Simulation summary

Crystal & Space group & Case & Method & Remark & Result \\
\hline
IrY$_2$Si$_2$ & P4/mbm & (100) slab, d$_{slab}$ = 9.7 Å & HSE06 & doubtful: it includes the strain energy of another functional's geometry & surface energy 1.66 J/m2 \\
Pb$_3$ZnSi$_2$ & Pn-3m & - & TM & - & volume 25.7 Å³/atom \\
Pt$_2$B & P6$_3$/mmc & (10-11) slab, d$_{slab}$ = 4.9 Å & HSE06 & - & calculated band gap 0.00 eV \\
Al$_5$Cu$_3$Co & I-4m2 & (100) slab, d$_{slab}$ = 6.0 Å & PBEsol & - & work function 4.24 eV \\
Ga$_2$Ir & P-62m & neutral point defect $\mathrm{V_{Ga}}$ (12-fold site), 27 atoms/cell & HSE06 & - & density of states within about 0.4 eV of the Fermi level 0.255 states/eV per atom \\
Hg$_2$Yb & P6/mmm & (10-11) slab, d$_{slab}$ = 10.6 Å & LDA & doubtful: it includes the strain energy of another functional's geometry & surface energy 0.84 J/m2 \\
RbCuCl3 & I4/mmm & - & PBEsol+DMFT & - & largest lasting moment of a d shell in the paramagnet 0.031 μB; largest instantaneous moment of a d shell 0.855 μB \\
InGa2BAs4 & R3m & (11-20) surface, 5.9 Å film & HSE06 & doubtful: it includes the strain energy of another functional's geometry & surface energy 0.42 J/m2 \\